{"compound": "Bi2RuFeO6", "space_group": "R3", "system": "+3.6% uniaxial strain along [0001], other dimensions held", "method": "r2SCAN", "magnetization M [μB/atom]": 0.48}
{"compound": "orthorhombic Mn", "space_group": "Fmmm, No. 69", "system": "under an applied pressure of 20 GPa", "method": "LAK", "magnetization M [μB/atom]": 0.00}